r2SCAN+rVV10 on r2SCAN geometries run on La interstitial in a-TiO2, total charge +3, EF halfway between the band edges, sample mean over cells with the metal at each cell's lowest-energy site (remark: not checked against measurements; a learned potential made the glass) finished: solution energy relative to bulk La = -9.59 eV, formation energy with μ_La set to the energy of an isolated La atom = -13.80 eV
RPBE on rescaled r2SCAN geometries run on RhSi (Pnma), N trapped at a vacancy of Rh, N next to 3 Si and 1 Rh, including the vacancy's formation, N taken from NH3 with release of H2, removed Rh referred to the pure element (remark: not checked against measurements) finished: solution energy without ZPE correction = 3.93 eV, ZPE-corrected solution energy (ZPE from r2SCAN) = 3.53 eV